Computed values

BaCu2O4 [Imma] by HSEsol → total magnetic moment per atom 0.00 Bohr magnetons per atom
rutile O2Sn by HSE06 → calculated electronic band gap 2.92 eV [experiment: band gap = 3.5 eV (rutile)]
LuTe2(0001) surface [P-3m1, No. 164] by vdW-DF-cx → workfunction 5.77 eV
N10Ti4Zr5 [P-1, No. 2], He_i defect by r²SCAN (remark: in a cell of 19 atoms) → binding energy of a single interstitial He atom -0.77 eV, excess volume of the cell with one added He atom over the pristine cell 1.5 Å3
Sb2SnTe4 [R-3m, No. 166] by r²SCAN → modulus of elasticity in shear 17 GPa, Young modulus 41 GPa
Ga3La2Pd4 [Cmce, No. 64] by r²SCAN → E_f -0.85 eV atom⁻¹
Br2Ge2I2PtTe2 [P-3m1, No. 164], Cu_Ge defect by derived from HSE06, and from a hydrogen-like model (on r2SCAN+rVV10's band mass), and from the study of a defect (r2SCAN+rVV10, against HSE06's band edges) → ionized Cu impurity formation energy for EF at the top of the valence band -0.27 eV
Ba2O12Sb2Sr2TiZn [R-3, No. 148] by r2SCAN+rVV10 → bulk modulus B0 161 GPa